DFT results

r2SCAN gives cubic InCoRhSc in F-43m a lattice constant a of 6.288 Å, a density of 8.590 g/cm³, a mean distance to the nearest neighbour of 2.723 Å and a shortest distance between two atoms of 2.723 Å.

r²SCAN+SOC predicts that La2Pt4AlSi3 in C222 has a density of states within about 0.4 eV of the Fermi level of 0.514 states/eV per atom.

HSE06 predicts that the (110) surface of Fr2NaFeCl6 in Fm-3m (7.3 Å film) has an ionization potential of 7.5 eV.

PBEsol predicts that hexagonal ZnHf2C (10-10) in P6_3/mmc (thickness t = 14.0 Å) has a surface energy of 2.2 J/m2.

MACE-MPA-0 (machine-learned potential) gives a neutral vacancy on the Zr sublattice in cubic Ni7Zr4Ge6 in Im-3m (relative to the pure elements, supercell of 34 atoms) a formation energy of 2.9 eV.

LDA predicts that orthorhombic SbPS4 in C222_1 (remark: doubtful: it includes the strain energy of another functional's geometry) has a formation energy of -0.3 eV/atom.

HSE06 predicts that a (10-10) surface slab of InNi2Mg (roughly 11 angstroms thick, using the ordered phase's crystallographic axes) has a theoretical band gap of 0.0 eV.

optB88-vdW gives tetragonal SnLaMg (100) in P4/nmm (thickness t = 18.4 Å) a density of states within about 0.2 eV of the Fermi level of 1.001 states/eV per atom.

PBEsol+D3(BJ) predicts that orthorhombic Ag2GeTe3 (010) in Cmc2_1 (thickness t = 11.4 Å) (remark: doubtful: it includes the strain energy of another functional's geometry) has a surface energy of 0.5 J/m2.

PBEsol predicts that CsHSe in R3m has a formation energy of -0.7 eV/atom. Measurements on CsHSe (Pm-3m) find a formation enthalpy of -36.7 kcal/mol (298 K).

LDA predicts that tetragonal Ga2PtZr2 (100) in P4/mbm (thickness t = 16.2 Å) has a work function of 3.9 eV.

MN15 gives W substituting for Nb in Cs5Nb2S4Cl9 in Immm (1 in 4) (remark: doubtful) a theoretical widest gap near the Fermi level of 2.507 eV and a theoretical gap between filled and empty levels of 2.507 eV.

PBEsol predicts that trigonal Cd3STe2 (11-20) in P3m1 (thickness t = 8.9 Å) has a surface energy of 0.2 J/m2.

r2SCAN gives rhombohedral Cu3AgNi (11-20) in R3m (thickness t = 3.9 Å) a largest spin moment on one atom of 0.795 μB.

HISS+SOC gives orthorhombic Ti2HfSiO8 in Cmm2 a theoretical band gap of 4.2 eV.

r2SCAN gives an Ag substitutional on W in hexagonal Rh3W in P6_3/mmc (1 in every 6 substituted) a lattice constant a of 5.463 Å, a lattice constant c of 4.371 Å, a mean distance from the doped site to its 12 nearest neighbours of 2.757 Å and a change in volume per atom of 0.592 %.